First-principles data

With r2SCAN molecular dynamics, we obtain for the recoil ejection of AlCl from the surface of initially adsorbate-free Al(111) slab with Cl added at an areal density of 7.3 nm⁻² (kick along the outward normal to the group fragment of 1 Al and 1 Cl as a whole with ligands that it shared with its neighbours, which has 8 Al-Al and 1 Cl-Al bonds to the surface and whose Al lies 5.72 Å below the highest atom, 0.83 nm² cell at 0 K, one trajectory after a recoil of 3.503 eV) a force pulling the fragment of 1 Al and 1 Cl back (at 171.07 fs) of 0.43 eV/Å, a force pulling the fragment of 1 Al and 1 Cl back (at 221.72 fs) of 0.22 eV/Å, a force pulling the fragment of 1 Al and 1 Cl back (at 284.05 fs) of 0.02 eV/Å and a force pulling the fragment of 1 Al and 1 Cl back (at 346.38 fs) of 0.05 eV/Å.